Calculated properties

the gas-phase reaction SnMe3(NMe2) → SnMe3 + NMe2 was studied in a collision-limit estimate on PBE0-D3(BJ) (remark: not checked against measurements), where its log10(k∞,max/s⁻¹) at 200 °C equals -8.4, its log10(k∞,max/s⁻¹) at 300 °C equals -3.6 and its log10(k∞,max/s⁻¹) at 400 °C equals -0.2.
the gas-phase reaction AuMe(thf) → AuMe + THF (thf: tetrahydrofuran) was studied in a collision-limit estimate on ωB97M-V//PBE0-D3(BJ) (remark: not checked against measurements), where its log10(k∞,max/s⁻¹) at 200 °C equals 8.0, its log10(k∞,max/s⁻¹) at 300 °C equals 9.6 and its log10(k∞,max/s⁻¹) at 400 °C equals 10.8.